First-principles data

## MgSiO3 in R32, rhombohedral
PET-OMat-S (machine-learned potential) results
B_0: 202 GPa
measured: MgSiO3 (perovskite, Pnma): bulk modulus = 258 GPa (powder, isothermal, pressure derivative assumed 4, static compression)

## CdSe in P4_2/mnm, tetragonal
r2SCAN meta-GGA results
crystallographic density D_x: 5.240 g cm⁻³
average distance from each atom to its closest neighbor: 2.630 Å
lattice parameter a: 7.449 Å
cell parameter along the c axis: 4.373 Å
average distance between Se and its 4 nearest neighbours: 2.661 Å
measured: CdSe (P63mc): density = 5.66 g/cm³

## RbCs2TeF in P4/mmm, tetragonal
r2SCAN meta-GGA results
electron effective mass m*: 0.33 m0

## AuGaTe2 in I-42d
optB88-vdW results
average volume per atom: 31.7 Å³/atom

## SrZn2GaGe in I4mm, tetragonal
HISS results
calculated bandgap: 0.00 eV

## C11b Ti2Pd, -1.5% uniaxial strain along [100]
PBEsol+SOC results
electronic DOS in a window of about ±0.2 eV centered on the Fermi energy: 0.673 states/eV per atom
average electron speed at the Fermi level: 3.875 10⁵ m/s

## V2S5 in P2_1/m, monoclinic, +1% biaxial strain in the (001) plane, other dimensions held
HSE06+D3(BJ) results
calculated bandgap: 0.51 eV

## Pb5Si2C in Cmm2, orthorhombic
optB88-vdW results
average volume per atom: 29.6 Å³/atom